Calculated properties

polar orthorhombic (Pca21) HfO2 with La on 6.25% of the cation sites, Y on 6.25% of the cation sites and compensating vacancies on 3.12% of the O sites, stress-free, one quasi-random Hf28La2Y2O62 cell, single domain, axis 1 the long one and 3 along the polarization as counted from fluorite by DFT (PBEsol) (remark: not checked against measurements) => piezoelectric constant e33 -0.88 C/m², piezoelectric constant e31 -0.13 C/m², piezoelectric constant e32 -1.01 C/m², piezoelectric constant e15 0.05 C/m², piezoelectric constant e24 0.86 C/m²
La,Mo-codoped polar orthorhombic ZrO2 (Pca2₁) with 6.25% La and 3.12% Mo on the cation sites, stress-free, one quasi-random Zr29La2MoO64 cell, single domain, axis 1 the long one and 3 along the polarization as counted from fluorite by hybrid DFT (HSE06) (remark: not checked against measurements) => piezoelectric constant e33 -1.46 C/m², piezoelectric constant e31 -2.34 C/m², piezoelectric constant e32 -1.79 C/m², piezoelectric constant e15 -0.43 C/m², piezoelectric constant e24 0.58 C/m²
polar Pca2₁ Hf0.5Zr0.5O2 with cation-site Y and anion-site H fractions of 3.12% and 1.56% respectively, stress-free, one quasi-random Zr16Hf15YO63H cell, single domain, axis 1 the long one and 3 along the polarization as counted from fluorite by DFT (PBEsol) (remark: not checked against measurements) => piezoelectric constant e33 -1.41 C/m², piezoelectric constant e31 -1.45 C/m², piezoelectric constant e32 -1.55 C/m², piezoelectric constant e15 -0.22 C/m², piezoelectric constant e24 0.71 C/m²
wurtzite Al0.75Sc0.25N doped with Zr (18.8% of cation sites), charge-compensated by cation vacancies (6.25% of cation sites), stress-free, one quasi-random Al24Sc12Zr9N48 cell, single domain by DFT (LDA) (remark: not checked against measurements) => piezoelectric constant e33 3.99 C/m², piezoelectric constant e31 -0.93 C/m², piezoelectric constant e15 -0.08 C/m², piezoelectric constant e31,f of a clamped film -4.39 C/m²
La,Ta-codoped polar orthorhombic Hf0.5Zr0.5O2 (Pca2₁) with 6.25% La and 6.25% Ta on the cation sites, stress-free, one quasi-random Hf14Zr14La2Ta2O64 cell, single domain, axis 1 the long one and 3 along the polarization as counted from fluorite by DFT (LDA) (remark: not checked against measurements) => piezoelectric constant e33 -1.78 C/m², piezoelectric constant e31 -1.38 C/m², piezoelectric constant e32 -1.47 C/m², piezoelectric constant e15 -0.17 C/m², piezoelectric constant e24 0.79 C/m²
polar orthorhombic (Pca21) ZrO2 with Ge on 3.12% of the cation sites and uncompensated vacancies on 1.56% of the O sites, stress-free, one quasi-random Zr31GeO63 cell, single domain, axis 1 the long one and 3 along the polarization as counted from fluorite by hybrid DFT (HSE06) (remark: not checked against measurements) => piezoelectric constant e33 -1.39 C/m², piezoelectric constant e31 -1.92 C/m², piezoelectric constant e32 -1.80 C/m², piezoelectric constant e15 -0.38 C/m², piezoelectric constant e24 0.64 C/m²
wurtzite AlN doped with 8.33% La on the cation sites, with the dopants aligned in continuous columns along the c axis, stress-free, Al44La4N48 cell, single domain by DFT (r2SCAN) (remark: not checked against measurements) => piezoelectric constant e33 0.99 C/m², piezoelectric constant e31 -0.48 C/m², piezoelectric constant e15 -0.47 C/m², piezoelectric constant e31,f of a clamped film -0.72 C/m²
wurtzite-type AlN with magnesium substituted on 8.33% and silicon on 8.33% of the cation sites, stress-free, one quasi-random Al40Mg4Si4N48 cell, single domain by DFT (LDA) (remark: not checked against measurements) => piezoelectric constant e33 1.64 C/m², piezoelectric constant e31 -0.65 C/m², piezoelectric constant e15 -0.37 C/m², piezoelectric constant e31,f of a clamped film -1.18 C/m²